DFT results

Task: estimate the r2SCAN+rVV10 result for Y4SbAs2P in P2/m, no. 10.
Answer: shear modulus 54.0 GPa, Young's modulus 132 GPa, Poisson ratio 0.22, density 5.41 g/cm³, hydrostatic bulk modulus 80.0 GPa and universal anisotropy index 0.63

Q: What does r²SCAN give for the Mg-Ir-Cu compound Mg6IrCu5 in Cmmm, no. 65?
A: The shear modulus is 34.6 GPa, the Young's modulus is 91.6 GPa, the Poisson ratio is 0.32, the density is 6.01 g/cm³, the hydrostatic bulk modulus is 86.7 GPa and the universal anisotropy index is 5.7.